Calculated properties

Task: estimate the r²SCAN+U result for monoclinic Ca$_{2}$O$_{6}$RhV (space group P2$_{1}$/c, no. 14) (remark: without LO-TO splitting).
Answer: highest phonon wavenumber at q = 0 (without LO–TO splitting) 745 cm⁻¹